Calculated properties

Compound	System	Theory	Remark	Result
tetragonal P42/nmc ZrO₂ with Ce substituting 6.25% of the cations	epitaxially strained to the (001) plane of the polar phase at +2% biaxial strain, in its own lowest-energy orientation, single Zr₃₀Ce₂O₆₄ SQS	r²SCAN	not checked against measurements; the tetragonal cell is distorted, and is tetragonal only on average	one third of the trace of the optical dielectric tensor 4.92
gas-phase dissociative ionization e⁻ + GaMe2(SH) → GaMe(SH) + CH3⁺ + 2 e⁻	-	ωB97M-V//ωB97X-D3(BJ)	not checked against measurements	thermochemical onset at 0 K 12.93 eV
α-cristobalite SiO₂(101) surface with 4.9 single silanols/nm²	etch step (*O)3Si(NH2) + HF(g) → (*O)3SiF + NH3(g) (HF replacing NH2), in-plane cell area of 1.63 nm²	r2SCAN+rVV10	-	zero-point contribution to the activation barrier measured from the adsorbed reactant 0.07 eV; zero-point energy difference, transition state minus isolated reactants 0.15 eV; zero-point vibrational energy (ZPVE) correction to the pre-reaction adsorption energy 0.07 eV; vibrational zero-point energy of the separated products relative to that of the separated reactants 0.03 eV
Cl-terminated Si(001)-(2×1)	reaction SiH3(g) + Cl* → SiH3Cl(g) (abstraction by a radical) at a surface Si atom, surface supercell of 2.36 nm²	transition-state theory on rev-vdW-DF2//r2SCAN+rVV10	r2SCAN+rVV10 missed its lab check on barriers; a barrierless path may exist	log rate (base 10, s⁻¹ per free site) with the gas at 1 Torr as the initial state, at 400 °C 3.9; log rate (base 10, s⁻¹ per free site) with the gas at 1 Torr as the initial state, at 600 °C 4.0; log rate (base 10, s⁻¹ per free site) with the gas at 1 Torr as the initial state, at 800 °C 4.0; log rate (base 10, s⁻¹ per free site) with the gas at 1 Torr as the initial state, at 1000 °C 4.1
clean Mo(110) surface	full inhibitor layer of butylamine (bound by BuNH2 → C4H10N* + ½ H2), A = 1.54 nm², θ = 5.9 molecules nm⁻²	RPBE//r2SCAN+rVV10	r2SCAN+rVV10 missed its lab check on layers' densities and losses	mean reaction energy per molecule -0.06 eV; ΔE for re-adding the most weakly bound molecule to the layer 0.88 eV
amorphous Si3N4 with 4.3 NH2 and 4.3 NH per nm²	reaction N-H* + AlCl3 → N-AlCl2* + HCl, 1.16 nm² cell, gas at 10 Pa	transition-state theory on optB88-vdW//r2SCAN+rVV10	r2SCAN+rVV10 missed its lab check on sticking probabilities; its edge-sharing tetrahedra may be unusually reactive; one patch of a glass that a learned potential made; the adsorbed by-product has given its proton to another atom; the slab has a lower form	lg(k_rev/s⁻¹), T = 250 °C 9.1
slab model of the orthorhombic Pca21 HfO₂ (100) surface (free-standing, 6 cation layers)	bulk P along [001], NH₃ surface density of 2 per 25 Å² on each of the two faces	one-shot HSE06 on r2SCAN+rVV10 orbitals and geometries	not checked against measurements; it may have no barrier to the lower form; sensitive to the arrangement of H; only metastable; the k-mesh can miss a band edge	IP (average of both sides) 4.93 eV; EA (average of both surfaces) 0.67 eV; calculated electronic band gap (counting any surface states) 4.25 eV
a-HfO₂ on a-Al₂O₃	O atom (bonded to 2 Hf at 2.01 to 2.12 Å and 1 Al at 2.04 Å; 2.3 Å from the defect's centre; 1.0 Å into the amorphous HfO2 from the interface) at an O vacancy (charge 0; 1.0 Å into the amorphous Al2O3 from the interface) in a stack	r2SCAN ΔSCF on HSE06 geometries	atoms' shifts narrowly missed their lab check; one small model of the interface	O 1s core-electron binding energy shift (ΔCEBE), zeroed at the interior average of the amorphous HfO₂ film without the defect -0.08 eV
gaseous Mo(allyl)(CO)2⁻	singlet, anion of: (allyl)dicarbonylmolybdenum	PBE0-D3(BJ)//ωB97X-D3(BJ)	-	singlet–triplet electronic energy gap (ET − ES) 0.25 eV
aqueous SiH(GeH₃)₂-GeH₃ + HF₂⁻ reaction (Si–Ge cleavage, SiGe cluster model)	explicit solvation by 3 further H2O, 1 mol dm⁻³ etchant, by an associative mechanism	LC-ωPBE-D3(BJ)/SMD//B3LYP-D4	this method missed its lab check	ΔG(isolated reactants → TS4 with 2 H transfers) at 25 °C 114.5 kJ mol⁻¹; ΔG(separated reactants → product complex) at 25 °C -20.6 kJ mol⁻¹
bulk InAs (F-43m) in which 1.56% of the indium sites are occupied by beryllium (impurity density 2.8×10²⁰ cm⁻³)	regular array of uncharged dopant atoms, r2SCAN+rVV10-optimized cell of the undoped host, spin-orbit effects omitted	r²SCAN	not checked against measurements	EV − EF 0.112 eV; depth of the Fermi level below the CBM 0.259 eV
SiO2 on 4H-SiC(11-20)	Si atom (bonded to 4 C at 1.78 to 1.90 Å; bonded to the added C; 5.1 Å into the 4H-SiC from the interface) at interstitial C (charge 0; spin moment 2 μB; 6.4 Å into the 4H-SiC from the interface) in a stack	HSE06 ΔSCF	atoms' shifts narrowly missed their lab check; one small model of the interface; the mean of any spin-split line; the frozen core made Si's shifts 12% too large in test molecules	ΔEB(Si 2p) relative to the same atom in the defect-free system -0.36 eV
F segregated at the Σ5 (210)[001] symmetric tilt grain boundary in fcc Rh	one solute per 0.81 nm² of boundary area	r²SCAN	only its sign was checked against measurements; the host has moments that may be an artifact	ΔW_sep per solute atom (Rice-Wang), as-cleaved solute site, negative for embrittlement -2.78 eV; areal change in separation energy caused by the solute, with no solute rearrangement to other sites on the fracture surface -0.55 J m-2
gas-phase dissociative ionization e⁻ + BCl(NMe3) → BCl⁺ + NMe3 + 2 e⁻	-	B2GP-PLYP-D3(BJ)//ωB97X-D3(BJ)	not checked against measurements	thermochemical onset at 0 K 10.29 eV
Ir(111)-(2×2) with 0.25 ML of O in fcc sites	W atom (in Cl5W; bonded to 5 Cl, and to O of the surface) of reacted WCl6 (split into Cl5W (on Ir and O) and Cl (on Ir)), adsorbed at an areal density of 0.98/nm²	r2SCAN+rVV10	other products may be lower	min. W-Cl bond distance 2.25 Å; longest W–Cl bond length 2.51 Å; r(W_ads–O_surf) 1.76 Å; Δz above the uppermost heavy atom of the adsorbate-free surface 2.3 Å
clean AlN(0001)-(2×2) surface with Al adatoms	reaction SiH4(g) → SiH3* + H* (dissociative adsorption; SiH3 goes to the Al adatom and H to the Al rest atom) at an adatom and the nearest rest atom (bare Al and bare Al), simulation cell of area 1.00 nm²	HSE06-D3(BJ)//r2SCAN+rVV10	not checked against measurements	ΔE_ads of the pre-reaction complex (negative when bound) -0.74 eV